Simulation summary

formula  case  functional  remark  bond dissociation energy at 0 K [eV]
the gas-phase dissociation AuO → Au + O  -  r²SCAN-D4//ωB97X-D3(BJ)  not checked against measurements; includes a large, rough spin-orbit shift  2.66
gas-phase dissociation Ti(NEtMe)3 → Ti(NEtMe)2 + NEtMe  -  ωB97M-V//ωB97X-D3(BJ)  not checked against measurements  3.51
O atom loss from gaseous RuO2H to form Ru(O)H  -  ωB97M-V//ωB97X-D3(BJ)  not checked against measurements; unsure, as CCSD(T) disagrees  4.87
gas-phase dissociation Sn(NHMe)(NEtMe) → Sn(NHMe) + NEtMe  -  r²SCAN-D4//ωB97X-D3(BJ)  not checked against measurements  2.43
gas-phase dissociation Si(NHMe) → Si + NHMe  -  PBE0-D3(BJ)//ωB97X-D3(BJ)  not checked against measurements  4.10
Br atom loss from gaseous CoBr(CO)2 to form Co(CO)2  -  ωB97M-V//ωB97X-D3(BJ)  not checked against measurements; the double hybrid and the other functionals disagree  3.35
gas-phase dissociation TiCl3(OiPr) → TiCl2(OiPr) + Cl  -  PBE0-D3(BJ)//ωB97X-D3(BJ)  not checked against measurements  3.97
gas-phase dissociation EtCp → C5H4 (SMILES [C]1C=CC=C1) + C2H5  parent molecule: ethylcyclopentadienyl radical  CCSD(T)//ωB97X-D3(BJ)  not checked against measurements  4.42
O atom loss from gaseous Ti(O)H to form TiH  -  ωB97M-V//ωB97X-D3(BJ)  not checked against measurements; unsure, as CCSD(T) disagrees  6.90
the gas-phase dissociation MoO2Cl → MoO2 + Cl  -  PBE0-D3(BJ)//ωB97X-D3(BJ)  not checked against measurements  4.52
Cl atom loss from gaseous IrCl4 to form IrCl3  -  r²SCAN-D4//ωB97X-D3(BJ)  not checked against measurements  2.63
gas-phase dissociation MoPhCl5 → MoPhCl4 + Cl  -  B2GP-PLYP-D3(BJ)//ωB97X-D3(BJ)  not checked against measurements  1.43